Q: What does DFT-LDA give for TiMnTe₄ (P3̄m1) (+0.75% shear deformation between [112̄0] and [0001])?
A: The computed band gap is 0.00 eV.

Task: estimate the GW (G0W0@r2SCAN) result for Rb₄SeTe (R3̄m) (-2.4% isotropic strain within the (112̄0) plane).
Answer: computed band gap 3.39 eV

Q: What does OFR2 give for Ca₂MgCrO₆ (I4/m)?
A: The computed band gap is 0.57 eV.

Experimentally, unstrained SrHfO3 (cubic perovskite, Pm-3m) has a band gap of 6.1 eV.
Task: estimate the HISS result for tetragonal SrHfO3 (I4/mcm) (+4.5% biaxial strain in the (100) plane).
Answer: computed band gap 5.95 eV

Task: estimate the r2SCAN meta-GGA result for AgAuS (P2₁/m).
Answer: computed band gap 0.68 eV

Q: What does DD-RSH-CAM give for BaSrH₂N₂ (Amm2)?
A: The computed band gap is 2.89 eV.

Q: What does B1WC give for CsFeF₆ (R3̄m) (at the lattice parameters of CsOsF₆)?
A: The computed band gap is 3.53 eV.

Task: estimate the TASK result for Ga₂AlP₂N (Cm).
Answer: computed band gap 1.32 eV